SiO₂(101) (α-cristobalite, 4.9 single silanols/nm²), band of the Si-O stretch of OH bonded to Si (the higher in wavenumber of 2 such; one mode per cell) at the reacting site before the step Hf-O-H* + SiMe3(NMe2) → Hf-O-SiMe3* + HNMe2 (earlier: HfCl4 binds at O-H and loses Cl as HCl, then H2O replaces the grafted group's Cl with OH, releasing HCl (three times)), in-plane cell area of 1.6 nm² by PBEsol (remark: not checked against measurements; rough, from few k-points) → integrated IR absorption intensity per cell, summed over both in-plane polarisations 110 km/mol